DFT results

Q: What does r2SCAN+U give for TlBiMnF6 (P-31c)?
A: The onset of opposite-spin states below the top of the valence band is 1.01 eV and the opposite-spin conduction band edge above the CBM is 0.04 eV.